Relaxed structures from a DFT study of the reaction SiH2Cl2* → SiHCl2* + H* on Si-terminated NbSi2(10-12) precovered with 3.9 N(CH3)2 per nm²

They can include metastable forms and reference structures, such as a clean host or a free molecule. Learned potentials proposed many of the starting structures, and made any amorphous part.

A slab (C12H36N6Nb27Si60), relaxed in rev-vdW-DF2 with the first 45 atoms held:
141
Lattice="14.3393 0 0 -4.658 10.7008 0 0 0 25" pbc="T T F"
Si 10.837 1.617 6
Si 6.56 2.243 6.037
Si -0.275 5.184 6
Si 9.787 5.81 6.037
Si 2.952 8.751 6
Si -1.325 9.377 6.037
Si 13.782 0.504 6.487
Si 2.67 4.071 6.487
Si 5.897 7.638 6.487
Nb 8.364 0.541 6.881
Si 4.105 1.081 6.863
Nb 11.592 4.108 6.881
Si 7.332 4.648 6.863
Nb 0.479 7.674 6.881
Si 10.559 8.215 6.863
Nb 0.284 2.986 7.313
Nb 3.511 6.553 7.313
Nb 6.738 10.12 7.313
Nb 1.702 0.082 7.744
Nb 4.929 3.648 7.744
Nb 8.156 7.215 7.744
Si 9.119 3.031 7.763
Si -1.993 6.598 7.763
Si 1.234 10.165 7.763
Si 12.238 1.901 8.138
Si 1.126 5.468 8.138
Si 4.353 9.035 8.138
Si 6.803 2.023 8.588
Si 2.526 2.649 8.626
Si 10.03 5.59 8.588
Si 5.753 6.216 8.626
Si -1.082 9.157 8.588
Si 8.981 9.783 8.626
Si 9.748 0.911 9.076
Si -1.364 4.478 9.076
Si 1.863 8.045 9.076
Nb 4.331 0.947 9.47
Si 0.071 1.487 9.451
Nb 7.558 4.514 9.47
Si 3.298 5.054 9.451
Nb 10.785 8.081 9.47
Si 6.525 8.621 9.451
Nb 10.589 3.393 9.901
Nb -0.523 6.96 9.901
Nb 2.704 10.526 9.901
Nb 12 0.501 10.293
Si 5.086 3.43 10.314
Nb 0.896 4.067 10.297
Si 8.303 6.981 10.308
Nb 4.126 7.637 10.299
Si -2.808 10.591 10.32
Si 8.217 2.301 10.713
Si 11.457 5.855 10.701
Si 0.336 9.416 10.721
Si 2.713 2.445 11.214
Si 12.832 3.053 11.174
Si 1.721 6.637 11.193
Si 4.958 10.203 11.17
Si 5.933 5.993 11.255
Si 9.143 9.581 11.3
Si 5.724 1.331 11.732
Si 8.928 4.872 11.721
Si -2.15 8.463 11.755
Nb 0.311 1.406 12.003
Nb 3.53 4.949 12.029
Nb 6.762 8.497 12.014
Si 10.41 1.859 12.191
Si -0.684 5.461 12.194
Si 2.525 9.041 12.194
Nb 3.347 0.224 12.386
Nb 6.573 3.762 12.39
Nb 9.785 7.308 12.362
Nb 11.212 4.398 12.808
Si 12.296 0.374 12.909
Nb 7.995 0.847 12.878
Si 1.165 3.99 12.9
Si 4.379 7.556 12.89
Nb 0.129 7.947 12.905
Si 4.098 2.651 13.169
Si 7.409 6.191 13.183
Si -3.724 9.87 13.242
Si -2.271 6.78 13.535
Si 8.947 3.28 13.624
Si 0.941 10.364 13.585
Si -1.013 3.138 13.845
Si 5.314 9.95 13.766
Si 2.23 6.562 13.888
N 6.71 0.417 14.846
H 9.566 7.569 14.782
N -1.177 7.435 14.866
N -4.168 9.6 14.91
H 5.902 2.385 14.975
H 4.465 5.096 14.963
H -1.69 9.483 15.14
H -0.503 5.442 15.211
H 8.279 8.701 15.293
H 2.833 9.186 15.275
H 1.455 2.988 15.447
C 9.364 8.494 15.368
H 1.285 0.735 15.503
N 2.784 6.237 15.534
H 5.549 7.554 15.463
N 5.689 9.65 15.462
C 6.282 1.59 15.63
N -0.653 3.035 15.566
H 10.572 1.021 15.744
C -1.456 8.596 15.731
C 3.843 5.294 15.848
C -0.912 6.291 15.768
C 2.536 10.102 15.802
C -4.069 10.672 15.875
H 11.636 3.133 16.038
H 13.952 0.462 16.056
H 7.149 1.992 16.182
C 0.654 3.146 16.185
H 3.445 4.319 16.197
C 5.691 8.388 16.164
C 10.679 0.079 16.304
H 5.487 1.312 16.349
H -1.849 5.976 16.264
H -0.551 8.804 16.329
H 3.405 10.495 16.349
H 9.606 8.238 16.419
H -2.29 8.382 16.425
C 12.612 3.07 16.543
H -0.203 6.59 16.546
H 1.483 7.601 16.453
H 1.74 9.861 16.532
H 0.798 4.149 16.634
H 4.493 5.697 16.647
H 11.724 0.012 16.669
C 2.224 6.84 16.724
H 6.646 8.225 16.703
H -3.687 10.288 16.842
H 4.881 8.35 16.922
H 0.777 2.404 16.997
H 10.023 0.135 17.198
H 12.624 2.167 17.184
H -1.631 3.946 17.213
H 3.017 7.333 17.319
H 1.743 6.092 17.388
